{"compound": "CdGaAsS", "space_group": "Pmm2, No. 25", "method": "r2SCAN", "shear modulus [GPa]": 29, "Young's modulus [GPa]": 75}
{"compound": "Bi2MnTiO6", "space_group": "R3, No. 146", "method": "r2SCAN+U", "theoretical least direct gap [eV]": 2.53}
{"compound": "FeTi6SbO16", "space_group": "Pmmm, No. 47", "method": "r2SCAN+U", "density [g/cm³]": 4.70, "energy above competing phases [meV/atom]": 6}
{"compound": "TlAuGeTe3", "space_group": "P4/mcc, No. 124", "system": "(210) face", "method": "r2SCAN", "surface energy [J/m²]": 0.17}
{"compound": "Cu4Ti11S24", "space_group": "P-1, No. 2", "system": "spin polarization neglected", "method": "HSE06", "energy of formation [eV per atom]": -1.26}
{"compound": "La5Pd4S", "space_group": "Immm, No. 71", "method": "PBEsol", "net moment [μB per atom]": 0.00}
{"compound": "ilmenite-type TiSnO3", "space_group": "R-3, No. 148", "system": "gap: HSE06, wavelength: 193, period: 100, width: 30, height: 150", "method": "r2SCAN with the gap of HSE06, with independent particles", "film's refractive index n at 193 nm": 1.91, "film's extinction coefficient k at 193 nm": 1.39}
{"compound": "In7AlP8", "space_group": "F-43m, No. 216", "method": "Boltzmann equation in r2SCAN+rVV10", "ratio of the best direction's lattice thermal conductivity to the worst's at 300 K by the Boltzmann equation in r2SCAN": 1.00, "lattice thermal conductivity in its worst direction at 300 K by the Boltzmann equation in r2SCAN [W/(m K)]": 35.41, "mean width of the phonons, as a share of their frequency, at 300 K by the Boltzmann equation in r2SCAN [%]": 0.40, "mean lattice thermal conductivity in r2SCAN with dispersion forces at 300 K [W/(m K)]": 35.4}
{"compound": "MgAl2SnAs4", "space_group": "I-4, No. 82", "method": "r2SCAN+rVV10", "volume [Å³ per atom]": 24.8}
{"compound": "AsSe", "space_group": "P21/c, No. 14", "method": "r2SCAN+rVV10", "bulk modulus [GPa]": 18}
{"compound": "CuCd2AlTe4", "space_group": "I-42m", "system": "bands: hse06, direction: fastest, kelvin: 300, field: 100, length: 50", "method": "ensemble Monte Carlo (on r2SCAN's valleys corrected by HSE06)", "mean velocity of electrons over their first 50 nm at 100 kV/cm [10⁷ cm/s]": 3.86, "electron mobility along the field by Monte Carlo [cm²/(V s)]": 1400}
{"compound": "Li4Ta3NbO12", "space_group": "R3, No. 146", "system": "(10-11) face", "method": "r2SCAN", "surface energy [J/m²]": 1.28}
{"compound": "Al2SiO5", "space_group": "C2/c, No. 15", "method": "HSE06", "energy of formation [eV per atom]": -2.98, "lab value": "Al2SiO5 (phase not stated): formation enthalpy -2590.3 kJ/mol, or -3.3558 eV/atom (298 K)"}
{"compound": "AlB3O6", "space_group": "P63/m, No. 176", "method": "PBE0", "energy of formation [eV per atom]": -2.63}
{"compound": "Zn2AuInTe4", "space_group": "I-42m, No. 121", "method": "r2SCAN", "net moment [μB per atom]": 0.00}
{"compound": "D022 HfAl3", "space_group": "I4/mmm, No. 139", "system": "spin-orbit: if heavy", "method": "the Boltzmann equation for a metal (r2SCAN, scaled by Ziman's formula, with PBEsol's spin-orbit correction)", "phonon-limited resistivity at 77 K by Ziman's formula in r2SCAN, with any correction for spin-orbit coupling [μΩ cm]": 1.07}
{"compound": "Li3Nd2(BO3)3", "space_group": "P21/c, No. 14", "system": "(100) face", "method": "r2SCAN+rVV10", "surface energy [J/m²]": 1.07}
{"compound": "AgSiTe3", "space_group": "P-31m, No. 162", "method": "r2SCAN+D4", "density [g/cm³]": 6.28, "states at Fermi level [per eV per atom]": 0.593}
{"compound": "MgZrNi4", "space_group": "F-43m, No. 216", "method": "r2SCAN", "mean ε2 of the transitions between bands from 800 to 2500 nm": 61.2, "mean absorption of a small sphere in water from 700 to 1350 nm [μm² per μm³]": 3.9, "mean absorption of a small sphere in water from 400 to 700 nm [μm² per μm³]": 15.7}
{"compound": "Rb2Cu2SiSe4", "space_group": "Ibam, No. 72", "system": "temperature: 300", "method": "Boltzmann equation in PET-MAD, on a structure that the potential relaxed and DFT didn't", "share of the lattice thermal conductivity that is tunnelling between modes at 300 K by the Boltzmann equation in a learned potential [%]": 27.30, "share of the heat-carrying phonons' scattering that is by four-phonon collisions at 300 K by the Boltzmann equation in a learned potential [%]": 16.4, "free path beyond which half of the heat is carried at 300 K by the Boltzmann equation in a learned potential [nm]": 7.3, "lattice thermal conductivity along a at 300 K by the Boltzmann equation in a learned potential [W/(m K)]": 0.63, "lattice thermal conductivity along b at 300 K by the Boltzmann equation in a learned potential [W/(m K)]": 0.60, "lattice thermal conductivity along c at 300 K by the Boltzmann equation in a learned potential [W/(m K)]": 0.50}
{"compound": "CaIr5", "space_group": "P6/mmm, No. 191", "method": "r2SCAN", "net moment [μB per atom]": 0.08}
{"compound": "MnGeO4", "space_group": "Cmmm", "method": "r2SCAN+U", "energy of formation [eV per atom]": -1.88}
{"compound": "LiAg11Au4", "space_group": "I4/mmm, No. 139", "method": "r2SCAN", "density [g/cm³]": 12.00, "energy above competing phases [meV/atom]": 9, "cohesive energy [eV/atom]": 3.03, "states at Fermi level [per eV per atom]": 0.25}
{"compound": "Pb2Ta2O7", "space_group": "Cmc21, No. 36", "system": "(010) face", "method": "r2SCAN", "ionization potential [eV]": 6.69}